Computed values

* H-transfer step from adsorbed HCOO to the Ir(211) surface, HCOO* → CO2* + H*: rev-vdW-DF2 (remark: a much lower path may exist) r(C···H) of the scissile bond in the transition structure 1.33 Å, ν‡ (magnitude of the imaginary frequency, fixed slab) 52 cm-1, net charge on the adsorbate at the saddle point (Bader partitioning) -0.40 e, ΔZPE‡ (forward) -0.13 eV
* surface reaction CH2CH(ads) + O(ads) → CH2C(ads) + OH(ads) on Rh(211): rev-vdW-DF2 r(C···H) of the scissile bond in the transition structure 1.29 Å, d(H–O) at the transition state for the incipient bond 1.39 Å, ν‡ (magnitude of the imaginary frequency, fixed slab) 1236 cm-1, net charge on the adsorbate at the saddle point (Bader partitioning) -0.85 e, ΔZPE‡ (forward) -0.17 eV